{"compound": "Mo4Se7S", "system": "2D form", "method": "DFT-HSE06", "calculated largest spacing between adjacent energy levels near the Fermi level [eV]": 2.139, "calculated energy of the lowest unoccupied state relative to the highest occupied state [eV]": 2.139}